Calculated properties

Formula	Space group	Case	Functional	Remark	Surface energy per unit area [J/m²]
indium antimonide (InSb)	-	(110) face, 6.9 Å thick layer	PBE	doubtful: it includes the strain energy of another functional's geometry	0.35
Ta2VC3	Immm	(010) surface, 6.5 Å film	PBEsol	-	1.70
magnesium germanium nitride (MgGeN2)	R-3m	(11-20) face, 5.9 Å thick layer	PBEsol	-	2.02
Hg2Te3Zn	Imm2	(010) face, 20.6 Å thick layer	Stillinger-Weber (force field)	-	0.44
As2GaIn2P	Imm2	(100) face, 6.3 Å thick layer	PBE	-	0.53
Heusler Cu2InSc	-	(110) face, 6.8 Å thick layer	r2SCAN	doubtful: it includes the strain energy of another functional's geometry	1.42
InS2Se2Ta	P21/c	(001) face, 12.7 Å thick layer	PBE	doubtful: it includes the strain energy of another functional's geometry	0.04
ordered In0.25Ga0.75As0.75Sb0.25	Cm	(010) face, 4.2 Å thick layer	PET-OMAD-S (machine-learned potential)	-	0.46